Calculated properties

We ran LDA on the (100) surface of Ti2Ta2Zn [Fmmm] (3.5 Å film) (remark: doubtful: it includes the strain energy of another functional's geometry) and found that its specific surface energy is 2.58 J/m2.

When the Al₂AsIn₃Sb₄ (100) surface [I-4m2, no. 119] (d_slab = 8.9 Å) is calculated with PBEsol, the specific surface energy is 0.48 J/m2.

When the In₂PdSn₄Sr₂ (101) surface [I4/mmm, no. 139] (d_slab = 11.4 Å) is calculated with PBEsol, the specific surface energy is 0.60 J/m2.

We ran r²SCAN+rVV10 on the La₅NS₄ (110) surface [I4/mmm, no. 139] (d_slab = 5.7 Å) and found that its specific surface energy is 0.75 J/m2.

We ran r2SCAN on the AlZnZr₂ (100) surface [I4/mmm, no. 139] (d_slab = 6.4 Å) and found that its specific surface energy is 1.66 J/m2.

We ran PBEsol on the (11-20) surface of LaRhGe [P63/mmc] (4.2 Å film) and found that its specific surface energy is 1.25 J/m2.

We ran r²SCAN+D4+SOC on the (001) surface of RbI3 [Pnma] (14.7 Å film) (remark: doubtful: it includes the strain energy of another functional's geometry) and found that its specific surface energy is 0.14 J/m2.

We ran LDA on the (100) surface of SrAg2Bi2 [P4/nmm] (4.7 Å film) (remark: doubtful: it includes the strain energy of another functional's geometry) and found that its specific surface energy is 0.69 J/m2.